{"compound": "Si-I", "system": "Si_{i} defect, net magnetization 1 μB (q = +1), 0 μB (q = 0), metastable geometry for q = 0", "method": "HSE06 + one-dimensional multiphonon theory", "remark": "one charge is never the lowest (negative U); one vibration describes it poorly; from an extrapolated curve; such values missed their lab check badly, and real capture can be far faster", "hole capture cross section by direct multiphonon emission at 450 K for the defect in charge state 0 [cm²]": 1.5e-15, "direct multiphonon rate coefficient for hole capture at T = 300 K into the defect with initial charge q = 0 [cm³/s]": 1.9e-08, "thermal activation energy of σ_p near 300 K, hole capture by the defect in charge state 0 [eV]": 0.02}